According to r²SCAN+rVV10, Al adatom on free-standing 1H-MoSe₂ monolayer with a MoSe_3 vacancy cut from the upper face, one Mo removed with three of its Se neighbours (remark: this method missed its lab check) has a binding energy (at its deepest site, against the free atom, positive if bound) of 4.48 eV, an energy relative to the free atom (at the transition state for passing through) of -4.08 eV, an energy relative to bulk Al (at its deepest site) of -0.75 eV, an energy relative to bulk Al (at the transition state for passing through) of -0.35 eV, an energy relative to an adatom on the pristine sheet (at its deepest site) of -3.12 eV and an energy relative to an adatom on the pristine sheet (at the transition state for passing through) of -2.72 eV.
According to PBEsol ΔSCF on r²SCAN geometries, the N–Ga complex (N_O–Ga_Al) in alpha-alumina in R3̄c (charge -1, atom: N with 3 Al at 1.82 to 1.90 Å and 1 Ga at 1.83 Å, part of the defect) (remark: such values missed their lab check) has a core-level N 1s binding-energy shift (relative to N on O's site at charge -1) of 0.37 eV.
At the scalar-relativistic r²SCAN level, an isolated neutral P–Re atom pair (lowest state identified, spin-unrestricted SCF) shows a net number of unpaired spins (0.6 Å apart) of 0.00, a net number of unpaired spins (0.7 Å apart) of 2, a net number of unpaired spins (0.8 Å apart) of 2, a net number of unpaired spins (0.9 Å apart) of 0.00, a net number of unpaired spins (1 Å apart) of 0.00 and a net number of unpaired spins (1.1 Å apart) of 0.00.
According to PBEsol on rescaled r²SCAN geometries, oxygen trapped by the nitrogen vacancy in TaN (tantalum nitride) in P6̄2m (O neighboring 5 Ta, incl. N vacancy formation, μ_O from H₂O with H₂ as product, μ_N from pure N) (remark: not checked against measurements) has a solution energy (without zero-point energy) of 2.15 eV and a solution energy (with zero-point energy from r2SCAN) of 1.94 eV.
According to transition-state theory on optB88-vdW//r²SCAN+rVV10, the reaction O-[C6H11]* + Hf(NMe2)4 → O-Hf(NMe2)3* + [C6H11]NMe2 (Hf(NMe2)4 = tetrakis(dimethylamido)hafnium) at a full inhibitor layer of 3-hexyne (bound by hexyne + H* → C6H11*; 2.8 per nm²), less one molecule per cell, on Cu2O(100) with 5.6 bridging OH per nm² (a model of copper's native oxide) (1.43 nm² cell, gas at 10 Pa) (remark: not checked against measurements; an unconfirmed saddle; other bonds change too; the separated products may be too high; with estimated vibrations) has a log10 of the net rate per site in s⁻¹, ignoring competing reactions (150 °C) of -15.1, a log10 of the net rate per site in s⁻¹, ignoring competing reactions (250 °C) of -13.5 and a log10 of the net rate per site in s⁻¹, ignoring competing reactions (350 °C) of -12.3.
At the harmonic transition-state theory on optB88-vdW//rev-vdW-DF2 level, CH₂NCH(ads) → CH₂NC(ads) + H(ads) on NiSi(010) (Ni/Si termination, b < a < c) (remark: the same calculation in rev-vdW-DF2 missed its lab check on barriers) shows a log10 of the forward rate constant in s⁻¹ (200 °C) of 1.2, a log10 of the forward rate constant in s⁻¹ (300 °C) of 3.3, a log10 of the forward rate constant in s⁻¹ (400 °C) of 4.9 and a log10 of the backward rate constant in s⁻¹ (300 °C, per site at unit coverages) of 5.7.
At the r²SCAN with HSE06 band edges level, substitutional Cr on the Al site (Cr_Al) in normal spinel magnesium aluminate (remark: less sure for a partly filled d or f shell; the carriers may be the host's own; a charge may not be stable; the host's gap may be too narrow; this method missed its lab check) shows a transition level above valence band (+2/+1) of 0.53 eV and a transition level below conduction band (+2/+1) of 6.65 eV.
According to DFT (PBEsol), Ni lattice sites left vacant at random in NiSi₂ (nickel disilicide) in Fm3̄m (concentration 36% on the nickel sublattice, 12.1 per 100 sites overall) has a typical distance from Ni to the nearest Ni of 3.69 Å, a typical distance from Ni to the nearest Si of 2.31 Å and a typical distance from Si to the nearest Si of 2.46 Å.
At the rev-vdW-DF2//r²SCAN+rVV10 level, the etch step (*O)2SiF2 + H2(g) → (*O)SiHF2 + *OH (H2 breaking the Si-O back bond) on (0001)-oriented α-quartz (SiO₂) with 9.7 × 10¹⁴ geminal surface hydroxyls per cm² (periodic slab with a lateral area of 1.44 nm²) (remark: r2SCAN+rVV10 missed its lab check on barriers; a higher saddle may lie on the way; a lower path may exist) shows an activation barrier (from the adsorbed state) of 2.43 eV, a transition-state energy (relative to the separated reactants) of 2.35 eV and a reverse barrier of 1.36 eV.
According to r²SCAN-D4//PBE0-D3(BJ), the gas-phase reaction VEt4 + H2O → VEt3(OH) + C2H6 (remark: not checked against measurements; the barrier from the reactants' complex may be much higher) has an activation enthalpy at 298 K (one step, from separated reactants) of 17.5 kJ/mol.
At the RPBE level, Ag lattice-matched in-plane to an W(110) substrate (remark: the same calculation in r2SCAN+rVV10 missed its lab check on wetting) shows an energy per atom to add monolayer 1 from the unstrained bulk metal (negative if it wets) of -0.35 eV, an energy per atom to add monolayer 2 from the unstrained bulk metal of 0.00 eV, an energy per atom to add monolayer 3 from the unstrained bulk metal of 0.05 eV, a change in surface energy from the first monolayer, against the bulk metal of -0.77 J/m², a binding energy per atom of the first monolayer against free atoms (positive if bound) of 2.36 eV and an energy per atom to bury the first monolayer under the substrate's top layer of 1.87 eV.
According to transition-state theory on ωB97M-V//r²SCAN+rVV10, hexafluoroacetylacetone (enol) adsorbed on a-Si₃N₄ with 4.3 NH₂/nm² and 4.3 NH/nm² (lateral cell area: 1.16 nm²) (remark: not checked against measurements; one patch of a glass that a learned potential made; the slab has a lower form) has a Arrhenius activation energy of molecular desorption (250 °C) of 0.76 eV, a log10 of the rate constant of molecular desorption in s⁻¹ (150 °C) of 9.0, a log10 of the rate constant of molecular desorption in s⁻¹ (250 °C) of 10.7, a log10 of the rate constant of molecular desorption in s⁻¹ (350 °C) of 11.9 and a log10 of the rate constant of molecular desorption in s⁻¹ (450 °C) of 12.7.
According to rev-vdW-DF2//r²SCAN+rVV10, the reaction H2S(g) → S(surface) + H2(g) on initially bare Ir(111), after adsorbing 1.3 S per nm² (0.76 nm² cell) (remark: r2SCAN+rVV10 missed its lab check) has a mean reaction energy (from zero up to this coverage) of -2.34 eV.
According to DFT (r2SCAN), an O atom (bonded to 1 In and 2 Ga; 2.60 Å from the defect) at an O vacancy holding one H (charge +1; as H on metal; the missing O was bonded to 1 In and 2 Ga; nearest metals In at 2.0 Å, Ga at 2.7 Å, Ga at 2.9 Å, Zn at 3.2 Å and Zn at 3.3 Å) in low-density a-InGaZnO₄ (ρ = 4.75 g/cm³) (remark: not checked against measurements; a learned potential made the glass; includes a lasting rearrangement of the glass; without the cell's charged background, about 0.2 eV higher per unit of positive charge; with the core hole its sign may differ) has an initial-state O 1s binding-energy shift (relative to its element's mean in the defect-free film) of 0.21 eV and an initial-state O 1s binding-energy shift (relative to the same atom without the defect) of 0.21 eV.
At the PBE0-D3(BJ) level, the gas-phase reaction Ba(dmae)2 → Ba(dmae) + dmae (dmae: 2-dimethylaminoethoxo) shows a Ba-O distance to the leaving ligand in the reactant of 2.341 Å, a Ba-N distance to the leaving ligand in the reactant of 2.878 Å, a total Wiberg-Mayer bond order to the leaving ligand of 0.37, a Bader charge on the leaving ligand in the reactant of -0.77 e and an electronic dissociation energy to unrelaxed fragments of 446 kJ/mol.
At the RPBE//r²SCAN+rVV10 level, the reaction Sb(CH3)3(g) → Sb(CH3)2* + CH3* (dissociative adsorption) at two bonded surface atoms (bare Ge and bare Ge) on Ge(110) with H termination away from the reaction site (1.36 nm² slab cell) (remark: r2SCAN+rVV10 missed its lab check on barriers; a higher saddle may lie on the way) shows an activation barrier (from the adsorbed state) of 1.60 eV, a transition-state energy (relative to the separated reactants) of 1.46 eV and a reverse barrier of 2.30 eV.
According to rev-vdW-DF2 on r²SCAN+rVV10 geometries, one Fe atom on free-standing monolayer 1H-MoS2 with two S vacancies, one in each face and as close as they can be (remark: not checked against measurements) has a barrier to pass through the sheet from where it lands of 2.11 eV.
At the B2GP-PLYP-D3(BJ)//ωB97X-D3(BJ) level, gaseous ZnEt(NHMe) (name: ethyl(methylamido)zinc) (remark: not checked against measurements; the ion is at best metastable) shows an adiabatic electron affinity of -0.40 eV and an anion vertical detachment energy of 0.36 eV.
According to rev-vdW-DF2//r²SCAN+rVV10, the reaction SiH4 → SiH3* + H* (opening one of the surface's Si-Ge bonds) on 2×1 reconstruction of the Si₀.₅Ge₀.₅ (100) surface terminated with one chlorine per dimerized atom (lateral cell area: 1.22 nm²) (remark: not checked against measurements; one random arrangement of the alloy) has a reaction energy (from the separated reactants to the adsorbed products) of 0.40 eV.
According to hybrid DFT (HSE06), BaTl₂ in P6₃/mmc (r²SCAN geometry) has a product ρλ of resistivity and mean free path (constant mean free path, along a) of 95.6 ×10⁻¹⁶ Ω m², a product ρλ of resistivity and mean free path (constant mean free path, along c) of 164 ×10⁻¹⁶ Ω m² and a product ρλ of resistivity and mean free path (constant mean free path, from the conductivity's mean over directions) of 111 ×10⁻¹⁶ Ω m².
According to ωB97M-V//ωB97X-D3(BJ), the gas-phase dissociation GaCl(NEtMe)⁺ → GaCl + NEtMe⁺ (rearranged) (remark: not checked against measurements; the ion is at best metastable) has a dissociation energy at 0 K of -1.00 eV.
According to DFT (r2SCAN), an O atom (bonded to 2 In and 1 Ga; 3.87 Å from the defect) at interstitial H (charge -1; as a hydroxyl; nearest metals In at 2.6 Å, In at 2.7 Å, Ga at 2.8 Å, In at 2.8 Å and In at 3.0 Å) in amorphous In-Ga mixed oxide with a molar In-to-Ga ratio of 1:1 (remark: not checked against measurements; a learned potential made the glass; the structure isn't a minimum in HSE06; metals trap two of the electrons, and in HSE06 such forms are almost never as stable as charge +1; includes a lasting rearrangement of the glass; without the cell's charged background, about 0.2 eV higher per unit of positive charge; with the core hole its sign may differ) has an initial-state O 1s binding-energy shift (relative to its element's mean in the defect-free film) of -0.63 eV and an initial-state O 1s binding-energy shift (relative to the same atom without the defect) of 0.07 eV.
At the r²SCAN+rVV10 level, the removal of one surface atom as PtCl2(g) on initially bare Pt(111), after adsorbing 15.0 Cl per nm² (0.80 nm² cell) (remark: not checked against measurements; a rebuilt layer, which a real surface needn't reach; an upper bound) shows a removal energy (at the easiest site found, with any ligands taken from the surface) of 2.74 eV.
At the DFT (r2SCAN) level, substitutional W on the Hf site (W_Hf) in monoclinic hafnium oxide in P2₁/c (charge state +2) shows a distance from W to O (the 4th nearest O) of 2.01 Å, a stretching force constant between W and O (the 4th nearest O) of 6.9 eV/Å², a distance from W to O (the 5th nearest O) of 2.03 Å, a stretching force constant between W and O (the 5th nearest O) of 5.1 eV/Å², a distance from W to O (the 6th nearest O) of 2.14 Å and a stretching force constant between W and O (the 6th nearest O) of 1.6 eV/Å².